Calculated properties

trigonal Ni₃AuSn₂ [P3m1] by DFT (r2SCAN) (remark: doubtful) -> energy relative to the P6/mmm order with 67% unlike pairs -19.03 meV/atom